{"compound": "AgCuAl6", "space_group": "P4/mmm", "system": "Fe_Cu, 1 out of 4", "method": "SevenNet-0 (machine-learned potential)", "ΔE_sub [eV]": -0.7}
{"compound": "perovskite RbMnF3", "space_group": "Pm-3m", "system": "Fe substituting for Mn, 1 in 8", "method": "PBEsol", "remark": "doubtful", "ΔE_sub [eV]": 1.3}